First-principles data

* α-cristobalite SiO2(101) with 4.9 single silanols per nm², reaction O-H* + Sb(OEt)3 → O-Sb(OEt)2* + EtOH (first ligand exchange), 1.63 nm² cell: rev-vdW-DF2//r²SCAN+rVV10 (remark: not checked against measurements) adsorption energy before reaction (negative if bound) -1.18 eV, reaction energy (from the separated reactants to the separated products) -0.67 eV, reaction energy (from the separated reactants to the separated products, at the best site found) -0.88 eV, reaction energy (from the separated reactants to the adsorbed products, before desorption) -1.45 eV, desorption energy of the gaseous product 0.79 eV
* H-covered Si(001)-2×1, with one Ge atom just under the site, reaction Si2H6(g) + H* → SiH3* + SiH4(g) (exchange with a surface group; the molecule's Si atom gives one of its own H atoms to the leaving group, and takes the surface's) at a surface Si atom, 2.36 nm² cell: ωB97M-V//r²SCAN+rVV10 with a CCSD(T) cluster correction (remark: not checked against measurements) adsorption energy before reaction (negative if bound) -0.47 eV, reaction energy (from the separated reactants to the separated products) -0.34 eV, reaction energy (from the separated reactants to the adsorbed products, before desorption) -0.52 eV, desorption energy of the gaseous product 0.18 eV
* otherwise hydrogen-terminated 4H-SiC(0001) surface with steps one bilayer high, reaction SiH4(g) → SiH3* + H* (dissociative adsorption; SiH3 goes to the C atom and H to the Si atom) at an atom of a step's edge and the lower terrace's nearest (bare C and bare Si), surface supercell of 2.62 nm²: r²SCAN+rVV10 (remark: not checked against measurements) adsorption energy before reaction (negative if bound) -0.21 eV, reaction energy (from the separated reactants to the product) -3.27 eV
* uncovered InAs(110) surface, reaction Hf(NMe2)4 → Hf(NMe2)3* + NMe2* (dissociative adsorption), surface supercell of 1.57 nm²: r²SCAN+rVV10 (remark: not checked against measurements) adsorption energy before reaction (negative if bound) -1.93 eV, reaction energy (from the separated reactants to the product, at the best site found) -1.00 eV
* Si(111), with one H on each top Si atom, etch step (*Si)SiHCl2 + H2O(g) → *SiH + SiHCl2(OH)(g) (H2O breaking the last Si-Si back bond), 1.15 nm² cell: RPBE//r²SCAN+rVV10 (remark: not checked against measurements) adsorption energy before reaction (negative if bound) 0.05 eV, reaction energy (from the separated reactants to the separated products) -1.03 eV, reaction energy (from the separated reactants to the adsorbed products, before desorption) -0.82 eV, desorption energy of the gaseous product -0.21 eV
* rutile SnO2(110) fluorinated to a coverage of 9.3 F atoms/nm², ligand transfer F* + SiCl4 → Cl* + SiFCl3, which hands Cl to a top Sn atom (originally bonded to 5 O and 1 F), cell area 1.29 nm²: r²SCAN+rVV10 (remark: not checked against measurements; sensitive to the slab's thickness) adsorption energy before reaction (negative if bound) -0.45 eV, reaction energy (from the separated reactants to the separated products) -0.77 eV, reaction energy (from the separated reactants to the adsorbed products, before desorption) -1.22 eV, desorption energy of the gaseous product 0.46 eV
* NiCl2(10-14), ligand transfer Cl* + HCOOH → HCOO* + HCl, which hands HCOO to a top Ni atom (originally bonded to 5 Cl), cell area 1.44 nm²: RPBE//r²SCAN+rVV10 (remark: not checked against measurements) adsorption energy before reaction (negative if bound) -0.30 eV, reaction energy (from the separated reactants to the separated products) 0.62 eV, reaction energy (from the separated reactants to the adsorbed products, before desorption) 0.94 eV, desorption energy of the gaseous product -0.32 eV
* β-Si3N4(0001) bearing 6.0 NH2 groups and 6.0 NH groups per nm², reaction N-Hf(NH2)(NEtMe)2* + NH3 → N-Hf(NH2)2(NEtMe)* + HNEtMe (co-reactant's ligand exchange; following N-H* + Hf(NEtMe)4 → N-Hf(NEtMe)3* + HNEtMe and then N-Hf(NEtMe)3* + NH3 → N-Hf(NH2)(NEtMe)2* + HNEtMe; the grafted Hf is bonded to one NH and one NH2 of the surface), surface supercell of 1.50 nm²: r²SCAN+rVV10 (remark: not checked against measurements) adsorption energy before reaction (negative if bound) -0.59 eV, reaction energy (from the separated reactants to the separated products) 0.44 eV, reaction energy (from the separated reactants to the separated products, at the best site found) 0.22 eV, reaction energy (from the separated reactants to the adsorbed products, before desorption) -0.14 eV, desorption energy of the gaseous product 0.58 eV
* unpassivated AlN(10-10) surface, etch step *AlCl + HCl(g) → *AlCl-Cl + H (on 1 N) (HCl splitting its H-Cl bond; once the site has reacted with 1 HCl), in-plane cell area of 0.93 nm²: RPBE//r²SCAN+rVV10 (remark: not checked against measurements) adsorption energy before reaction (negative if bound) -0.39 eV
* otherwise clean GaN(11-20), reaction H2O(g) + CH3* → OH* + CH4(g) (exchange with a surface group; the molecule's H atom bonds to the surface group's C atom, and the rest of the molecule stays on the surface) at a surface Ga atom, H adsorbed on a neighboring N atom, simulation cell of 1.14 nm²: RPBE//r²SCAN+rVV10 (remark: not checked against measurements) adsorption energy before reaction (negative if bound) -0.86 eV, reaction energy (from the separated reactants to the separated products) -0.20 eV
* H-covered 2×2 In0.5Ga0.5P(001) surface, reaction PH3(g) + H* → PH2* + H2(g) (exchange with a surface group; the molecule's H atom bonds to the surface group's H atom, and the rest of the molecule stays on the surface) at a surface P atom, 1 H/dimer, cell area 1.28 nm²: r²SCAN+rVV10 (remark: not checked against measurements; one random arrangement of the alloy) adsorption energy before reaction (negative if bound) -0.37 eV, reaction energy (from the separated reactants to the separated products) 0.54 eV, reaction energy (from the separated reactants to the adsorbed products, before desorption) 0.51 eV, desorption energy of the gaseous product 0.03 eV
* 2×1 reconstruction of the clean Ge(001) surface, reaction SnH4(g) → SnH3* + H* (dissociative adsorption) at neighbouring atoms of two dimers in one row (bare Ge and bare Ge), surface supercell of 2.56 nm²: rev-vdW-DF2//r²SCAN+rVV10 (remark: not checked against measurements) adsorption energy before reaction (negative if bound) -0.41 eV, reaction energy (from the separated reactants to the product) -1.35 eV